Simulation summary

DFT-r2SCAN predicts that hafnium zirconium nitride (Hf$_{4}$ZrN$_{4}$) (I4/m, #87) (element: H) has an average binding energy per H atom in the voids of 0.43 eV, a volumetric swelling on hydrogen uptake of -0.3 % and a hydrogen uptake in atoms per formula unit of 1.

r2SCAN+rVV10 predicts that Zr$_{3}$AsTe$_{3}$ (P2$_{1}$/m, #11) (element: H) has an average binding energy per H atom in the voids of -0.20 eV, a volumetric swelling on hydrogen uptake of 2.0 % and a hydrogen uptake in atoms per formula unit of 1.

DFT-r2SCAN predicts that double perovskite Ba2MgWO6 (Fm-3m) (element: H) has an average binding energy per H atom in the voids of -0.41 eV and a volumetric swelling on hydrogen uptake of 47.9 %.